Calculated properties

VB3(100) surface (#12); r²SCAN; work function φ: 5.4 eV